{"formula": "GaAsSb (Sb content 68.75%)/indium phosphide, (110) orientation, at the in-plane lattice constant of InP", "xc": "HSE06+SOC", "electron barrier from the first layer into the second [eV]": -0.331, "hole barrier from the first layer into the second [eV]": 1.022, "computed first layer's gap [eV]": 0.693, "computed second layer's gap [eV]": 1.384}